Computed values

compound	symmetry	system	method	result	lab value
Ca$_{2}$P$_{2}$S$_{6}$	#14	-	r²SCAN	volume 22.2 Å³ per atom	-
KAg(CN)2	P-31c	-	HSE	magnetic moment per atom 0.00 μB/atom	-
KAl(SO4)2	P-3	-	r²SCAN	static dielectric constant 6.1	-
Be(OH)F	#19	-	r2SCAN+rVV10	density 2.25 g/cm³; energy above the lowest-energy combination of other phases 27 meV atom⁻¹; energy of cohesion 4.97 eV per atom	-
CuZnTeI	#156	-	GGA-PBE	density 5.47 g/cm³; energy above the lowest-energy combination of other phases 68 meV atom⁻¹; energy of cohesion 2.39 eV per atom	-
Ta$_{2}$RuH	#140	-	anisotropic Eliashberg theory in PBEsol	T$_{c}$ obtained by solving the anisotropic Eliashberg equations 10.4 K	-
Sb4S5I2	C2	-	r2SCAN+rVV10	volume 29.4 Å³ per atom	-
Li3MgPt2Ge2	P-4m2	-	r²SCAN	formation energy per atom -0.65 eV per atom	-
Rb2AgPdCl5	P4/mmm	-	r²SCAN	electron effective mass 0.52 m₀	-
ScIn2P3S12	C2	no spin	r2SCAN+rVV10	volume 23.8 Å³ per atom	-
gamma-MgH2	Pbcn	-	r²SCAN	formation energy per atom -0.27 eV per atom	MgH2 (phase not stated): formation enthalpy -76.1 kJ/mol (mean of calorimetric and van't Hoff values, calorimetry and van't Hoff)
NaCuHfS3	Cmcm	-	an independent-particle absorption spectrum (r2SCAN+rVV10, shifted to HSE06's gap)	birefringence Δn at 589 nm 0.275; real refractive index (589 nm) 2.97; calculated blueshift of the optical absorption onset from the electronic band gap 0.09 eV	-
NaYIr$_{4}$	#216	-	r²SCAN	site magnetic moment (max.) 0.24 μB; magnetization 0.10 T; magnitude of the spin polarisation of the Fermi-level density of states 5 %; magnetic energy difference ΔE = E$_{other}$ − E$_{FM}$ (lowest-energy other order) 5 meV per magnetic atom	-
K3AuTe2	C2/c	-	r2SCAN+rVV10	density 4.16 g/cm³; energy of cohesion 2.87 eV per atom	-
Na3AgBr4	Pm-3m	-	optB86b-vdW	formation energy per atom -1.29 eV per atom	-
LiPt$_{2}$Be	#123	-	r²SCAN	density 14.49 g/cm³; energy above the lowest-energy combination of other phases 29 meV atom⁻¹; energy of cohesion 4.90 eV per atom; D(E$_{F}$) 0.24 per eV per atom	-
Ba$_{3}$Ir$_{2}$B$_{2}$	#140	-	r2SCAN, from the Fermi surface	⟨ω$_{p}$⟩ 2.31 eV	-
ZnAl$_{2}$As$_{4}$	#33	-	r²SCAN	formation energy per atom -0.40 eV per atom	-
LiLu2Al3C4	Pm	-	r2SCAN+rVV10	volume 12.0 Å³ per atom	-
C15 ZrZn$_{2}$	#227	-	r²SCAN	density 7.41 g/cm³; energy above the lowest-energy combination of other phases -52 meV atom⁻¹; energy of cohesion 3.25 eV per atom; D(E$_{F}$) 0.44 per eV per atom	density 7.16 g/cm³ (cubic)
BaCu$_{6}$P$_{2}$	#123	-	r2SCAN+rVV10, from the Fermi surface	⟨ω$_{p}$⟩ 4.49 eV	-
C16 Zr2Ni	I4/mcm	-	isotropic Eliashberg theory in PBEsol	superconducting critical temperature T$_{c}$ from the isotropic Eliashberg equations 5.0 K	superconducting temperature 1.52 K
SrMg$_{2}$Cd	#63	-	r²SCAN	magnetic moment per atom 0.00 μB/atom	-
Li$_{4}$TiS$_{3}$Br$_{2}$	#44	-	r²SCAN	calculated smallest direct band-gap energy E$_{g}$,dir 1.57 eV	-
Na$_{2}$HgCd	#225	-	r²SCAN	volume 25.2 Å³ per atom	-
CdBeF4	I41/a	-	HSE	calculated smallest direct band-gap energy E$_{g}$,dir 7.17 eV	-
Li$_{5}$Al$_{3}$Si$_{2}$P$_{2}$	#115	-	HSE	volume 16.6 Å³ per atom	-
KCuO3	Pm-3m	-	r²SCAN	signed spin polarisation of the current (majority +, minority −) 7 %; lowest plasma frequency ω$_{p}$ along any direction 4.39 eV; intraband plasma frequency maximised over crystal directions 4.39 eV; resistivity–MFP product 9.6 10⁻¹⁶ Ω m²; product of bulk resistivity and mean free path along the most favourable axis 9.6 10⁻¹⁶ Ω m²; resistivity–mean free path product along the least favorable axis 9.6 10⁻¹⁶ Ω m²	-
La$_{2}$HgO$_{2}$Se$_{2}$	#137	-	r²SCAN	clamped-ion dielectric permittivity ε(∞) 6.73; lowest optical phonon frequency at Γ 25 cm^-1; ω$_{max}$(Γ) with LO–TO splitting 530 cm^-1; average frequency ω$_{avg}$ of the polar lattice vibrations 65 cm^-1	-
GaGeTe	#166	-	r2SCAN+rVV10	volume 27.8 Å³ per atom	-
SrBi$_{2}$Te$_{4}$	#166	-	r2SCAN+rVV10	static dielectric constant 36.0	-
Nb3Ir	Pm-3n	-	DFT-LDA	magnetic moment per atom 0.00 μB/atom	-